Calculated properties

HgZnSSe (R3m) by PBEsol => incompressibility 63 GPa
Ge4TeS3 (Pm-3m) by MACE-MPA-0 (machine-learned potential) => incompressibility 65 GPa
RhCu (P-6m2) by SevenNet-0 (machine-learned potential) => incompressibility 196 GPa
Fe5Rh4Co (P4/m) by MACE-MPA-0 (machine-learned potential) => incompressibility 203 GPa
Al4AsSb3 (P-43m) by PBEsol => incompressibility 58 GPa
InAlGa2O6 (R3) by SevenNet-l3i5 (machine-learned potential) => incompressibility 187 GPa
Sc5InN6 (C2/m) by PET-MAD-S 1.6 (machine-learned potential) => incompressibility 192 GPa
ZrW3O8 (P1) by PET-OMat-S (machine-learned potential) (remark: doubtful: it relaxed to a cell whose proportions differ from the given one's by over 8%) => incompressibility 216 GPa
PtOSe (P3m1) by rVV10 => incompressibility 86 GPa
TaNiSi (F-43m) by PET-OMat-S (machine-learned potential) => incompressibility 197 GPa
GaAlP2 (Pmc21) by PBEsol => incompressibility 86 GPa
Co2NiCu (I4/mmm) by SevenNet-l3i5 (machine-learned potential) => incompressibility 240 GPa